Computed values

Crystal	Case	Method	Remark	Result
amorphous InGaZnO4 (cooled at 270 K/ps)	Ga atom (neighbours O at 1.84, 1.85, 1.85 and 1.89 Å; nearest metal Ga at 3.06 Å; 4.18 Å from the defect) at an O vacancy (charge +1; the missing O was bonded to 1 In, 1 Ga and 2 Zn; nearest metals Ga at 1.8 Å, Zn at 2.1 Å, In at 2.3 Å, Zn at 2.7 Å and Ga at 3.5 Å)	HSE06 on r2SCAN geometries	a learned potential made the glass; it may ionize in a larger cell; this form is never the stable one in HSE06	N_s↑ − N_s↓ in the atom's PAW sphere 0.004 electrons; n_p↑ − n_p↓ within the atomic PAW sphere 0.006 electrons; d-orbital spin population in the atom's PAW sphere 0.001 electrons
non-crystalline In–Ga–Zn oxide with [In]:[Ga]:[Zn] = 2:1:2	O atom (neighbours Ga at 1.87 Å (which has 4 O), Ga at 1.89 Å (4 O), Zn at 1.94 Å (4 O); 2.47 Å from the defect) at an O vacancy (charge +1; the missing O was bonded to 1 In, 1 Ga and 1 Zn; nearest metals Ga at 1.7 Å, Zn at 1.9 Å, In at 2.1 Å, Zn at 3.3 Å and In at 3.4 Å)	HSE06 on r2SCAN geometries	a learned potential made the glass; this form is never the stable one in HSE06	N_s↑ − N_s↓ in the atom's PAW sphere 0.008 electrons; n_p↑ − n_p↓ within the atomic PAW sphere 0.042 electrons
amorphous gallium-zinc oxide (1:1 Ga:Zn)	H atom (neighbours Ga at 1.60 Å (which has 3 O), Zn at 2.03 Å (4 O); nearest O at 2.52 and 2.71 Å) at an O vacancy holding one H (charge 0; as H on metal; the missing O was bonded to 2 Ga and 1 Zn; nearest metals Zn at 1.9 Å, Ga at 1.9 Å, Ga at 2.3 Å, Zn at 3.3 Å and Ga at 3.3 Å)	LAK on r2SCAN geometries	a learned potential made the glass; this form is never the stable one in HSE06	N_s↑ − N_s↓ in the atom's PAW sphere 0.003 electrons
amorphous Ga2O3	Ga atom (neighbours O at 1.82, 1.83 and 1.83 Å; nearest metal Ga at 2.61 Å; 4.83 Å from the defect) with the most spin in its sphere at an O vacancy holding one H (charge 0; as H on metal; the missing O was bonded to 3 Ga; nearest metals Ga at 1.7 Å, Ga at 1.8 Å, Ga at 2.4 Å, Ga at 3.0 Å and Ga at 3.2 Å)	r²SCAN	a learned potential made the glass; this form is never the stable one in HSE06	N_s↑ − N_s↓ in the atom's PAW sphere 0.058 electrons; n_p↑ − n_p↓ within the atomic PAW sphere 0.091 electrons; d-orbital spin population in the atom's PAW sphere 0.014 electrons
amorphous gallium-zinc oxide (5:1 Ga:Zn)	O atom (neighbours Ga at 1.84 Å (which has 4 O), Ga at 1.89 Å (3 O), Ga at 1.91 Å (5 O); 3.19 Å from the defect) at an O vacancy (charge +1; the missing O was bonded to 1 Ga and 2 Zn; nearest metals Ga at 1.9 Å, Zn at 2.3 Å, Zn at 2.5 Å, Ga at 3.3 Å and Ga at 3.5 Å)	HSE06 on r2SCAN geometries	a learned potential made the glass; this form is never the stable one in HSE06	N_s↑ − N_s↓ in the atom's PAW sphere 0.007 electrons; n_p↑ − n_p↓ within the atomic PAW sphere 0.041 electrons
amorphous Ga-Zn oxide (Ga:Zn = 2:1)	H atom (neighbours Ga at 1.66 Å (which has 3 O), Zn at 1.80 Å (3 O); nearest O at 2.51 and 2.71 Å) at an O vacancy holding one H (charge 0; as H on metal; the missing O was bonded to 2 Ga and 1 Zn; nearest metals Ga at 1.7 Å, Ga at 2.1 Å, Zn at 2.2 Å, Ga at 3.1 Å and Ga at 3.3 Å)	r²SCAN	a learned potential made the glass; it may ionize in a larger cell; this form is never the stable one in HSE06	N_s↑ − N_s↓ in the atom's PAW sphere 0.013 electrons
non-crystalline In–Ga–Zn oxide with [In]:[Ga]:[Zn] = 1:3:2	Ga atom (neighbours O at 1.82, 1.86, 1.89 and 2.00 Å; nearest metal Ga at 2.84 Å; 1.82 Å from the defect) at an O vacancy (charge +1; the missing O was bonded to 2 Ga and 1 Zn; nearest metals Ga at 1.7 Å, Ga at 1.8 Å, Zn at 2.0 Å, Ga at 2.7 Å and Zn at 3.4 Å)	r²SCAN	a learned potential made the glass; this form is never the stable one in HSE06	N_s↑ − N_s↓ in the atom's PAW sphere 0.004 electrons; n_p↑ − n_p↓ within the atomic PAW sphere 0.010 electrons; d-orbital spin population in the atom's PAW sphere 0.007 electrons
amorphous indium-gallium oxide (2:1 In:Ga)	In atom (neighbours O at 2.04, 2.07, 2.16, 2.19 and 2.28 Å; nearest metal In at 3.07 Å; 2.52 Å from the defect) at an O vacancy (charge +1; the missing O was bonded to 2 In and 2 Ga; nearest metals Ga at 1.8 Å, In at 2.5 Å, Ga at 2.6 Å, In at 2.8 Å and Ga at 3.4 Å)	LAK on r2SCAN geometries	a learned potential made the glass; it may ionize in a larger cell; this form is never the stable one in HSE06	N_s↑ − N_s↓ in the atom's PAW sphere 0.005 electrons; n_p↑ − n_p↓ within the atomic PAW sphere 0.006 electrons; d-orbital spin population in the atom's PAW sphere 0.006 electrons